crystal & space group & case & method & result \\
\hline
Y$_{5}$InTe$_{4}$ & - & thin film exposing the (001) face, ~9 Å thick, indexed on the ordered crystal's axes, outermost In replaced by Ga & GGA-PBEsol & average DOS within approximately ±0.2 eV of the Fermi level 0.403 states/eV per atom \\
Sn$_{3}$Ge$_{3}$Si$_{5}$C & No. 8 & - & r²SCAN & average DOS within approximately ±0.4 eV of the Fermi level 0.088 states/eV per atom; enthalpy of mixing ΔH$_{mix}$ from the Cm end members Sn$_{6}$Si$_{5}$C and Ge$_{6}$Si$_{5}$C -0.709 meV atom⁻¹ \\